Simulation summary

Compound, Space group, System, Theory, Result
tetragonal NaGaSe2, I4/mcm, "(101) surface plane, 4.9 Å thick", optB88-vdW, ionization potential 4.49 eV
tetragonal Hf2Ag, I4/mmm, "(100) surface plane, 8.0 Å thick", GGA-PBE, average nearest-neighbor distance 2.969 Å; distance between the top and bottom atomic planes of the slab 6.253 Å; minimum interatomic distance 2.934 Å
tetragonal dizirconium silicide, I4/mcm, "(101) surface plane, 4.1 Å thick", DFT-LDA, electronic density of states near the Fermi level (within about 0.2 eV) 1.064 states/eV per atom
D022 vanadium trialuminide, -, "Si_Al center (site 1 of 2), on 1 of 27 sublattice sites", r²SCAN, substitution energy 0.36 eV
Ca2ZnWO6, P21/c, -, PET-OMAD-S (machine-learned potential), volume per atom 11.6 Å³/atom
trigonal TiMoSeTe3, P3m1, "neutral V_Ti center, 24 atoms per supercell", DFT-LDA, net spin magnetisation per cell 0.000 Bohr magnetons; maximum spin magnetic moment on a single atom 0.000 Bohr magnetons
Sn2Pt2S7Se, P3m1, "neutral Sn vacancy (next to 6 S), 36-atom cell", PBE+D3(BJ), mean radial displacement of the defect's first coordination shell (positive outward) -0.057 Å; largest atomic shift in the host crystal 0.573 Å
trigonal Hf2TeSe3, P-3m1, "2D slab, 1-layer slab", PBE+D3(BJ), vacuum work function 5.01 eV
GaAlAsSb, Cm, "(010) surface, 10.5 Å film", GGA-PBE, average nearest-neighbor distance 2.523 Å; distance between the top and bottom atomic planes of the slab 9.193 Å; minimum interatomic distance 2.430 Å
corundum-type titanium(III) oxide, -, "(10-11) surface plane, 8.3 Å thick", GGA-PBEsol, electronic density of states near the Fermi level (within about 0.2 eV) 0.447 states/eV per atom
rhombohedral scandium aluminate, R-3c, -, r²SCAN, conduction-band effective mass 2.25 m0
orthorhombic HfZr3O8, Pmm2, -, HSEsol, calculated widest DOS gap near the Fermi level EF 5.786 eV; calculated energy gap between occupied and unoccupied states 5.786 eV